Within RPBE, diffusion of the Al vacancy along the metastable form of the Σ5 (310)[001] symmetric tilt grain boundary in θ-CuAl2 (remark: not checked against measurements; metastable, as the host can rebuild around the defect) is found to have a defect segregation energy with respect to bulk CuAl2 (negative = bound) of -0.93 eV. diffusion of the Al self-interstitial along the metastable form of the coincidence interface of Al-terminated θ-CuAl2(001) with Ta-terminated WC-type TaN(0001) (surface cell ratio 3:15, misorientation 15°, ε1 = 0.1% and ε2 = -3.7% in TaN) was studied in RPBE (remark: the same calculation in r2SCAN missed its lab check; an idealized interface; the defect's lowest form includes an antisite, and might come apart; the clean interface may be only metastable), where its defect segregation energy with respect to bulk CuAl2 (negative = bound) equals -1.57 eV.